DFT results

According to DD-RSH-CAM, substitutional Sc on the Ta site (ScTa) in ferroelectric LiTaO3 (R3c, no. 161) (remark: this charge state isn't settled) has a distance from the Sc atom to its nearest neighbour, O (charge +4) of 1.90 Å, a displacement of the Sc atom from the lattice site (charge +4) of 0.50 Å, a distance from the Sc atom to its nearest neighbour, O (charge +3) of 1.88 Å, a displacement of the Sc atom from the lattice site (charge +3) of 0.77 Å, a distance from the Sc atom to its nearest neighbour, O (charge +1) of 1.94 Å and a displacement of the Sc atom from the lattice site (charge +1) of 0.50 Å.